Calculated properties

formula & space group & system & method & remark & result \\
\hline
reaction HfH(NH2)(Cp)* → Hf(NH2)(Cp)* + H* on Hf/N-terminated HfN(100) & - & - & r2SCAN+rVV10//rev-vdW-DF2 & this method puts whole depositions too far uphill & reaction energy at infinite separation of the adsorbed species 0.50 eV \\
Sn-doped t-ZrO$_{2}$ (P42/nmc, 6.25% Sn on cation sites) & - & in-plane cell vectors of the polar phase's (111) plane scaled by -2% biaxial strain, own orientation of lowest energy, one special quasi-random Zr$_{30}$Sn$_{2}$O$_{64}$ cell & r2SCAN+rVV10 & this method missed its lab check & ΔE relative to the polar Pca2_1 film 3.8 meV per formula unit \\
amorphous In-Ga-Zn oxide (In:Ga:Zn = 1:4:1) & - & Zn atom (bonded to 4 O; 3.94 Å from the defect) at an O vacancy (charge +2; the missing O was bonded to 2 Ga and 1 Zn; nearest metals Zn at 2.0 Å, Ga at 2.4 Å, Ga at 3.0 Å, Zn at 3.5 Å and In at 3.6 Å) & LAK on r2SCAN geometries & such values missed their lab check; a learned potential made the glass & ⁶⁷Zn quadrupolar coupling constant C_Q -19.6 MHz \\
amorphous indium gallium zinc oxide with an atomic ratio of In:Ga:Zn = 2:1:3 & - & O atom (bonded to 2 In and 2 Zn at 1.99 to 2.22 Å), pristine, quenched model 3 & LAK on r2SCAN geometries & such values missed their lab check; a learned potential made the glass & ¹⁷O quadrupolar coupling constant C_Q -3.47 MHz \\
the reaction CHCHCCH* → CHCCHC* + H* on Rh(100) & - & - & r2SCAN+rVV10//rev-vdW-DF2 & not checked against measurements & reaction energy at infinite separation of the adsorbed species 0.03 eV \\
AlN(0001) slab with three F adatoms per four first-layer Al atoms & - & surface F atom (bonded to Al; accepting an H bond from S; level with the adsorbate-free surface's top heavy atom; one of 5 alike) beside intact adsorbed EtSH, adsorbed at a surface density of 1.00 × 10¹⁴ per cm² & HSE06 ΔSCF on r2SCAN+rVV10 geometries & its lab check passed, but had no case like this; the slab has an unscreened polarization field; the slab's own field lowers the top's lines by roughly 0.55 eV against the substrate's; a bond of the surface opens & binding energy E$_{b}$ of the fluorine 1s level with respect to the vacuum level of the surface without adsorbates (calibrated to one measured line) 690.43 eV \\
distorted cubic TaN(100) without adsorbates & - & C atom (bonded to 2 H and 2 C; 2.7 Å above the adsorbate-free surface's top heavy atom) of intact adsorbed Ru(EtCp)2, adsorbed at a surface density of 0.65 × 10¹⁴ per cm² & r2SCAN+rVV10 & the thin slab distorts; the surface is metastable, as it has a lower form; a lower magnetic state wasn't used; partly dissociated, with a bond stretched by over 18%; a bond of the surface opens & min. C-H bond distance 1.09 Å; longest C–H bond 1.11 Å; minimum C–C bond length 1.49 Å; length of the longest carbon–carbon bond 1.53 Å \\
an extra W atom in amorphous HfAl2O5 & - & charge 0, mean over cells' lowest sites & r2SCAN+rVV10 on r2SCAN geometries & not checked against measurements; a learned potential made the glass; the glass settled further in some cells & heat of solution relative to bulk W 4.78 eV; solution energy relative to an isolated W atom -3.58 eV \\
gaseous Al2(C8H15N2)2(Et)4 in the saturated vapor over solid Al2(C8H15N2)2(Et)4 (C8H15N2 has SMILES CCC(C)N=C1CCC[N-]1) & - & molecular crystal in the P21/c structure, primitive cell of 2 formula units & rev-vdW-DF2 & this method missed its lab check on differences between like compounds; melting and decomposition are ignored; this method overstates metal-organics' vapor pressures, on average over tenfold; this functional's sublimation energies depend on the pseudopotentials & mole fraction x at the 1 Torr vapor-pressure temperature 8.6e-05 \\
a-GeSe & - & reaction Ge-Se + HF → Ge-F + H-Se of one molecule with one Ge-Se bond, lowest-lying among such bonds considered & rev-vdW-DF2 on r2SCAN+rVV10 geometries & barely checked against measurements; a learned potential made the glass; probably about 0.2 eV too low, to judge by coupled cluster on molecules; the attacked bond doesn't fully break & ΔE‡ (relative to the separated gas molecule and glass) 0.04 eV \\
amorphous HfO$_{2}$ film on amorphous InGaZn$_{4}$O$_{7}$ & - & Zn atom (bonded to 4 O at 1.94 to 2.19 Å; 2.5 Å from the defect's centre; 1.1 Å into the amorphous InGaZn4O7 from the interface) at an O vacancy with added H (charge +3; 1.0 Å into the amorphous HfO2 from the interface) in a stack & PBEsol ΔSCF on HSE06 geometries & atoms' shifts narrowly missed their lab check; one small model of the interface; includes a wider rearrangement of the stack; atoms move off their sites; the passivant doesn't stay bonded at the defect & Zn 2p core-electron binding energy shift (ΔCEBE), zeroed at the interior average of the amorphous InGaZn$_{4}$O$_{7}$ film without the defect 0.53 eV; Zn 2p ΔBE (initial-state part, ref. mean BE inside a-InGaZn$_{4}$O$_{7}$ without the defect) 0.49 eV; screening contribution to the Zn 2p binding-energy shift with respect to the average inside the a-InGaZn$_{4}$O$_{7}$ without the defect 0.04 eV \\
gaseous Ir(C2H4)2 & - & name: bis(ethylene)iridium & G0W0@ωB97X-D3(BJ)//ωB97X-D3(BJ) & not checked against measurements & E$_{B}$ of occupied level 7 (numbered from the HOMO, degenerate levels grouped) 9.3 eV; E$_{B}$ of occupied level 8 (numbered from the HOMO, degenerate levels grouped) 10.3 eV; E$_{B}$ of occupied level 9 (numbered from the HOMO, degenerate levels grouped) 12.1 eV; E$_{B}$ of occupied level 10 (numbered from the HOMO, degenerate levels grouped) 12.9 eV; E$_{B}$ of occupied level 11 (numbered from the HOMO, degenerate levels grouped) 14.5 eV; E$_{B}$ of occupied level 12 (numbered from the HOMO, degenerate levels grouped) 15.2 eV \\
the reactant complex of the gas-phase ligand exchange Rh(CH2CHCH2)3 + Al(N(CH3)2)3 → Rh(CH2CHCH2)2(N(CH3)2) + Al(CH2CHCH2)(N(CH3)2)2 & - & singlet & ωB97X-D3(BJ) & - & d(Al–C) for the bond formed by the reaction 3.62 Å; Mayer bond order of the Al–C bond formed in the reaction 0.05 \\
SrZrO$_{3}$ perovskite with 1 Zn on Zr sites and 1 oxygen vacancy per 8 f.u. & - & most stable configuration found, fully relaxed, P1 symmetry, pseudocubic a ≤ b ≤ c, clamped single-domain values at 0 K & DFT-LDA & the same calculation in r2SCAN+rVV10 missed its lab check & average static permittivity ⟨ε$_{s}$⟩ 28.1; static dielectric constant ε$_{0}$ in the a direction 30.7; total (electronic + ionic) dielectric constant along b 26.9; static relative permittivity along the c axis 26.8 \\
Ce-doped MgZnO$_{2}$ (Pmc2₁) with 3.12% of the Mg sites replaced by Ce (6.6×10²⁰ cm⁻³) & - & ordered alloy supercell, periodic charge-neutral doping, pristine r2SCAN lattice constants, SOC not included & TASK on r2SCAN geometries & not checked against measurements & M$_{tot}$ per dopant 1.04 μB; local magnetic moment of Ce 0.96 μB; magnetic moment on the atoms neighboring Ce -0.05 μB \\
BiSbTe3 & P2/m & P on Te's site, an ordered alloy, on the 2n site with 1 Sb + 2 Bi neighbours at a mean 3.04 Å & DD-RSH-CAM & this method missed its lab check & maximum stable charge state, q$_{max}$ 0.00 e; lowest stable charge state q -1 e \\
Pd at the coincidence interface of Rh(111) with β-Si3N4(0001) & - & substituting on the most compressed Rh site, one solute atom per 1.56 nm², matched at 25:3 surface cells, rotated by 30°, Si3N4 strained by 2% and 2% & DFT (r2SCAN) & not checked against measurements; an idealized interface, with no sites tried inside the Si3N4 & solute binding energy relative to a substitutional site in bulk Rh, negative if bound 0.06 eV \\
(Mg, Zr)-codoped wurtzite AlN (12.5% and 12.5% of cation sites, respectively) with the dopants ordered into continuous columns parallel to c & - & zero stress, Al$_{36}$Mg$_{6}$Zr$_{6}$N$_{48}$ supercell, lowest-energy unconstrained polarization switching path found for 48 formula units & DFT (r2SCAN) & not checked against measurements & polarization reversal barrier 70.1 meV per formula unit \\
gas-phase reaction Rh(hfac)(CO)$_{2}$ + CH$_{3}$OH → Rh(CH$_{3}$O)(CO)$_{2}$ + Hhfac & - & Hhfac: hexafluoroacetylacetone (enol), hfac: hexafluoroacetylacetonate & collision-limit rate theory on PBE0-D3(BJ)//ωB97X-D3(BJ) & the same calculation in ωB97M-V missed its lab check on rates; no saddle was found, and the real rate may be far lower & upper bound on log10(k$_{∞}$/cm³ molecule⁻¹ s⁻¹) at 100 °C -29.0; upper bound on log10(k$_{∞}$/cm³ molecule⁻¹ s⁻¹) at 200 °C -24.4; upper bound on log10(k$_{∞}$/cm³ molecule⁻¹ s⁻¹) at 300 °C -21.4; upper bound on log10(k$_{∞}$/cm³ molecule⁻¹ s⁻¹) at 400 °C -19.2 \\
monoclinic ZrO2 & P21/c & La on Zr's site next to Y on Zr's site, charge -1, spin 1/2, about C1 symmetry, nucleus: La with 7 O at 2.26 to 2.45 Å, part of the defect, 2.31 Å from the atom with the most spin & hybrid DFT (HSE06) & this charge is never the stable one; the isotropic part lacks core polarization & isotropic hyperfine constant a$_{iso}$ of ¹³⁹La 163 MHz; ¹³⁹La dipolar hyperfine term A$_{dip}$ (A∥ = A$_{iso}$ + 2A_dip) 50.1 MHz \\
A-La$_{2}$O$_{3}$ & - & Sr-Si pair ($\mathrm{Sr_{La}}$–$\mathrm{Si_{La}}$), charge -2, atom: O with 1 Si at 1.71 Å, 2 La at 2.50 to 2.57 Å and 1 Sr at 2.75 Å, 1.7 Å from the defect & HSE06 ΔSCF on r2SCAN geometries & such values missed their lab check & O 1s BE shift referenced to the same crystallographic site in the pristine host 0.45 eV; O 1s binding energy minus its site-averaged value in the defect-free lattice 0.58 eV \\
a-Si$_{2}$N$_{2}$O with 1.7 NH$_{2}$/nm², 3.4 OH/nm² and 3.4 NH/nm² & - & recoil ejection of H from the surface, primary knock-on atom H, 1.06 Å deeper than the outermost atom, 1 H–O bond to the slab, directed along the normal toward vacuum, 1.18 nm² cell, 0 K & DFT (r2SCAN) & not checked against measurements; a learned potential made the glass & unrelaxed binding energy of H (cost of removal as a neutral atom, all atoms fixed) 5.34 eV \\
(110)-oriented silicon with hydrogen surface termination outside the reaction site & - & band of the bend of GeH bonded to Ge and two Si (2 modes per cell) at the reacting site after the step PH3(g) → PH2* + H* (at two bonded surface atoms (bare Ge and bare Ge)), simulation cell of 1.3 nm² & r2SCAN+rVV10 & the product may have lower forms & lowest harmonic frequency in the band 568 cm-1; maximum harmonic wavenumber among the band's modes 582 cm-1 \\
grain-boundary Ni in fcc Cu (Σ19 symmetric tilt, (331) plane, [1$\bar{1}$0] axis) & - & one segregated atom for every 1.11 nm² of boundary & RPBE & only its sign in r2SCAN was checked against measurements & ΔW$_{sep}$ per solute atom (Rice-Wang), solute at the most stable site of either fracture surface, negative for embrittlement 0.06 eV \\
metathesis reaction SiF(CH$_{3}$)$_{3}$ + Al(CH$_{3}$)$_{3}$ → Si(CH$_{3}$)$_{4}$ + Al(CH$_{3}$)$_{2}$F in the gas phase & - & - & PW6B95-D3(BJ)//ωB97X-D3(BJ) & not checked against measurements & reaction enthalpy ΔH$_{r}$ (298 K) -43.4 kJ/mol \\
amorphous In-Zn oxide (In:Zn = 2:1) & - & In atom (bonded to 6 O; 3.42 Å from the defect) at interstitial H (charge -1; as H on metal; nearest metals Zn at 1.6 Å, Zn at 2.4 Å, In at 2.7 Å, In at 3.3 Å and In at 3.4 Å) & DFT (r2SCAN) & such values missed their lab check, which had only other elements; a learned potential made the glass; usually not the lowest form at this charge & nuclear quadrupole interaction constant C_Q(¹¹⁵In) -192 MHz; asymmetry parameter of the nuclear quadrupole interaction 0.85 \\
amorphous oxide of In and Ga in the atomic ratio 1:1 & - & In atom (bonded to 6 O; 3.82 Å from the defect) at an O vacancy (charge +2; the missing O was bonded to 3 In and 1 Ga; nearest metals In at 2.3 Å, Ga at 2.4 Å, In at 2.6 Å, In at 2.8 Å and In at 3.8 Å) & DFT (r2SCAN) & such values missed their lab check, which had only other elements; a learned potential made the glass & nuclear quadrupole interaction constant C_Q(¹¹⁵In) -77 MHz; asymmetry parameter of the nuclear quadrupole interaction 0.45 \\
VAl$_{3}$ & I4/mmm & brittle cleavage parallel to the (110) crystallographic plane, tI8 D0₂₂, separation between atomic planes 1.32 Å apart, Al-only surface opposite a mixed V+Al surface & DFT (r2SCAN) & r2SCAN probably overstates the clean faces' magnetism & tensile stress across the cleavage plane when rigidly opened by 1.4 Å 13.2 GPa; tensile stress across the cleavage plane when rigidly opened by 1.9 Å 7.45 GPa; tensile stress across the cleavage plane when rigidly opened by 2.6 Å 2.98 GPa; tensile stress across the cleavage plane when rigidly opened by 3.6 Å 0.99 GPa \\
monoclinic HfO$_{2}$ & P2$_{1}$/c & Li-Zr pair ($\mathrm{Li_{i}}$–$\mathrm{Zr_{Hf}}$), charge +1, atom: Zr with 7 O at 2.06 to 2.25 Å, part of the defect & PBEsol ΔSCF on r2SCAN geometries & such values missed their lab check, which had only other elements & Zr 3d core-level binding energy shift relative to substitutional Zr on the Hf site in charge state 0 0.25 eV \\
TiSi & Pnma & chemical (antisite) disorder, Bragg–Williams order parameter 0.90, with 1 for perfect order and 0 for complete disorder, initialized ferromagnetically & r2SCAN on PBEsol geometries & this functional tends to overestimate metals' moments; relaxed without spin & N(E$_{F}$) 0.43 states/(eV atom); energy per atom relative to the perfect crystal 0.152 eV atom⁻¹ \\
F diffusion along the coincidence interface of Rh(111) with Al-terminated α-Al$_{2}$O$_{3}$(0001) & - & 3:1 surface unit cells, twist angle 30°, in-plane strain in Al$_{2}$O$_{3}$ of -2.2% and -2.2% & RPBE & the same calculation in r2SCAN missed its lab check; an idealized interface; some host atoms leave their sites in the lowest form; the cell's two interfaces act on each other across the thin layer & interstitial F migration energy along [$\bar{1}$01] 0.52 eV; interstitial F migration energy along [1$\bar{2}$1] 0.52 eV \\
InAlP2 (P-4m2) with Be on 12.5% of the Al sites (1.4×10²¹ cm⁻³) & - & ordered alloy, periodic array of neutral dopants, at the undoped r2SCAN lattice, no spin-orbit coupling & DFT (r2SCAN) & not checked against measurements & rigid-band E$_{V}$ − E$_{F}$ of the undoped host at the same hole density 0.297 eV; Fermi-level DOS of the undoped crystal in the rigid-band approximation (RBA) at the same hole density p 9.4e+21 per eV per cm³ \\